Simulation summary

Task: estimate the r²SCAN result for Mn2Pt9Bi [P4/mmm].
Answer: magnetic moment per atom 0.84 μ_B/atom

Q: What does r²SCAN+U give for CoIn2GeO6 [R3]?
A: The magnetic moment per atom is 0.00 μ_B/atom.

Q: What does r²SCAN give for SrLa3Co8P8 [P4/mmm]?
A: The magnetic moment per atom is 0.26 μ_B/atom.

Task: estimate the r²SCAN result for LaMgCoAl2 [P4/mmm].
Answer: magnetic moment per atom 0.00 μ_B/atom

Task: estimate the r²SCAN result for Sr2NiPd4As3 [P-4m2].
Answer: magnetic moment per atom 0.00 μ_B/atom

Task: estimate the r²SCAN result for CeThPu2P4 [P2/m].
Answer: magnetic moment per atom 0.00 μ_B/atom

Q: What does r²SCAN give for Ra2PuO2(PO4)2 [C2/m]?
A: The magnetic moment per atom is 0.13 μ_B/atom.

Task: estimate the r²SCAN result for Cr3FeAs4 [P2/m].
Answer: magnetic moment per atom 0.81 μ_B/atom

Task: estimate the r²SCAN+rVV10 result for Ba5Sr5Bi6 [Amm2].
Answer: magnetic moment per atom 0.12 μ_B/atom

Q: What does r²SCAN give for NiRh4Ga3 [R-3m]?
A: The magnetic moment per atom is 0.19 μ_B/atom.

Q: What does r²SCAN+rVV10 give for Mg2MnTe3 [Cc]?
A: The magnetic moment per atom is 0.00 μ_B/atom.

Task: estimate the r²SCAN+U result for CaCr4O8 [R-3m].
Answer: magnetic moment per atom 0.77 μ_B/atom

Task: estimate the r²SCAN result for CuV2O6 [C2/c].
Answer: magnetic moment per atom 0.00 μ_B/atom

Task: estimate the r²SCAN+U result for CuCo2Fe3(PO4)6 [P1].
Answer: magnetic moment per atom 0.14 μ_B/atom

Task: estimate the r²SCAN+U result for Sr2CuWO6 [I4/mmm].
Answer: magnetic moment per atom 0.00 μ_B/atom

Q: What does r²SCAN+U give for Cr2PaNpO8 [C2]?
A: The magnetic moment per atom is 0.17 μ_B/atom.